PET-OMat-S (machine-learned potential) predicts that PdCa2Se (space group R-3m) has a C44 of 29.69 GPa, a Poisson's ratio (Hill) of 0.278, a polycrystalline longitudinal sound velocity of 4.238 km s⁻¹, a speed of sound (shear waves, polycrystal) of 2.351 km s⁻¹ and an elastic-constant Debye temperature T_D of 262.2 K.

r2SCAN+SOC gives La2CaAl (space group P4/mmm) a volume per atom of 34.8 Å3/atom.

r2SCAN meta-GGA gives PtAu7 (space group Fm-3m) a formation enthalpy of 0.00 eV/atom.

DFT-LDA gives Zn2GaAl (space group C2/m) (at 16 GPa) a volume per atom of 13.1 Å3/atom.

WC predicts that ordered Ge0.5Si0.5O2 (space group C2221) (remark: doubtful: it includes the strain energy of another functional's geometry) has a formation enthalpy of -2.22 eV/atom.

HSE06 hybrid DFT gives VMoTi2N4 (space group P3m1) (remark: doubtful) a formation enthalpy of -1.19 eV/atom.

r2SCAN meta-GGA predicts that InZnBa4 (space group P4/mmm) has a theoretical density of 4.371 g/cm³, an average nearest-neighbor distance ⟨d_NN⟩ of 3.572 Å, a unit-cell edge length a of 4.227 Å, a cell parameter along the c axis of 15.51 Å and a mean first-shell distance at the Ba site of 4.044 Å.

MACE-MPA-0 (machine-learned potential) gives GaNi4Sc (space group Cmmm) a lowest optical-branch frequency at the BZ center (negative for an imaginary mode) of 65.84 cm^-1.

rVV10 gives Zr3SeS5 (space group R3) (under biaxial strain of -1% in the (0001) plane) (remark: without LO-TO splitting) a highest optical phonon frequency at Γ of 312 cm^-1.

r2SCAN meta-GGA gives Zr2CaTeO8 (space group Cmmm) (remark: doubtful: two programs disagree under PBEsol) an electron effective mass of 0.79 m_e.

BEEF-vdW predicts that ordered In0.25Al0.75As0.75Sb0.25 (space group P3m1) has a volume per atom of 26.9 Å3/atom.

r2SCAN meta-GGA gives Ag2Rb3I5 (space group Immm) (remark: doubtful: two programs disagree under PBEsol) a cell parameter along the c axis of 27.38 Å.